Task: estimate the r²SCAN result for a neutral thallium monovacancy (V_Tl) in monoclinic NiTl2PbO6 (nickel thallium lead oxide) (C2) (simulation box of 30 atoms).
Answer: mean radial displacement of the defect's first coordination shell (positive outward) 0.172 Å and maximum host-atom displacement Δr_max 0.331 Å

Task: estimate the GGA-PBEsol result for a neutral O vacancy (next to 2 Ru) in Sr3TiRuO7 (I4mm) (48-atom cell, from the pure elements) (remark: doubtful).
Answer: energy of formation 3.6 eV

Q: What does HSE06 give for O substituting for N (site 2 of 2) in CdSiN2 (Pna21) (1 in 16)?
A: The calculated width of the largest electronic gap close to E_F is 2.260 eV and the calculated HOMO-LUMO energy gap ΔE_HL is 0.000 eV.

Q: What does r2SCAN+SOC give for titanium replacing yttrium (Ti_Y) in monoclinic intermetallic LaYRu2Zn (Cm) (1 out of 6)?
A: The D(E) averaged from about 0.4 eV below to about 0.4 eV above E_F is 0.712 states/eV per atom.